Simulation summary

At the RPBE level, regular Si-O bond near the a-HfO$_{2}$/a-SiO$_{2}$ interface (1.3 Å into the amorphous SiO2 from interface 1, total charge 0, reaction: Si-O + a free H atom → Si• + H-O) (remark: one path at one site in one model; the bonds that change differ from those named; an end point may not be fully relaxed; not checked against measurements) shows an energy of the initial state relative to the neutral site alone and a free H atom of 0.26 eV.